First-principles data

[GGA-PBEsol] BaCaBeN₂ [Cmcm, #63] (remark: doubtful: the cell and its end members may not have kept one structure): ΔE_mix vs. I4/mmm Ba₂BeN₂ and I4/mmm Ca₂BeN₂ = 77.12 meV/atom